Computed values

compound; functional; result
Pt(111) on top of MoSe2(0001); r²SCAN+rVV10; "shortest film–substrate distance 2.56 Å; interface dipole 0.972 eV"
BaMgF4(010) on top of Zn2SnO4(001) [spinel (100)]; r²SCAN+rVV10; shortest film–substrate distance 2.08 Å
CuAl(001) on top of NaYS2(10-14); r²SCAN+rVV10; "shortest film–substrate distance 2.39 Å; interface dipole 1.23 eV"
VNi3(001) on top of cubic BN(110); r²SCAN+rVV10; "shortest film–substrate distance 1.90 Å; interface dipole -0.320 eV"
Ag(110) on top of InGaP2(112) [zincblende (110)], coincidence cell 2; r²SCAN+rVV10; "shortest film–substrate distance 2.45 Å; interface dipole -0.488 eV"
Pt(100) on top of BaSnO3(100); r²SCAN+rVV10; "shortest film–substrate distance 2.10 Å; interface dipole 0.930 eV"
Er(0001) on top of CuInTe2(103); r²SCAN+rVV10; "shortest film–substrate distance 2.65 Å; interface dipole -1.22 eV"
Au(111) on top of KLaTe2(10-14); r²SCAN+rVV10; "shortest film–substrate distance 2.88 Å; interface dipole 1.55 eV"